Simulation summary

Q: What does HSE06 hybrid DFT give for a neutral missing boron atom (v_B) in MgB₂C₂ (space group Pnnm) (60-atom cell)?
A: The mean outward relaxation of the nearest neighbours around the defect is 0.137 Å and the max. displacement of host atoms is 1.595 Å.